Calculated properties

compound & symmetry & system & method & remark & dislocation binding energy for a Fermi level 0.16 eV above the valence band maximum, positive if attractive [eV] & dislocation binding energy for a Fermi level 0.42 eV above the valence band maximum, positive if attractive [eV] \\
\hline
silicon (Si) & #227 & Ni dopant on the Si lattice site at the positive (interstitial) Frank partial, Burgers vector 1/3⟨111⟩, line along ⟨110⟩, fault plane (111), core structure: 5/7 ring, with every atom fourfold, one defect per 15.4 Å of line & r2SCAN & this method missed its lab check & 1.69 & 1.71 \\